Simulation summary

Task: estimate the r²SCAN+rVV10 result for a freestanding Al2O3 thin film with (100) surfaces and 6 cation layers derived from the bulk θ structure (C2/m) (indexed on a 11.8 × 2.9 × 5.6 Å cell, 2×1 cell, with 5 H2O taken up on each face per 33 Å² cell) (remark: not checked against measurements).
Answer: surface excess stress parallel to the cell edge of length 5.81 Å (positive values indicate tension) 1.31 N/m, τ⊥ (surface stress normal to the 5.81 Å cell edge, tension positive) 3.42 N/m and unsigned shear surface stress along the cell's 5.81 Å side 0.00 N/m